DFT results

HSE06 on r²SCAN geometries gives an O atom (bonded to 2 In and 1 Zn; 3.93 Å from the defect) at interstitial H (charge -1; as H on metal; nearest metals Ga at 1.6 Å, Zn at 2.4 Å, Zn at 2.4 Å, Zn at 2.8 Å and In at 3.0 Å) in low-density amorphous InGaZnO₄ (5.24 g/cm³) (remark: such values missed their lab check; a learned potential made the glass; usually not the lowest form at this charge) a ¹⁷O quadrupolar coupling constant C_Q of 5.84 MHz.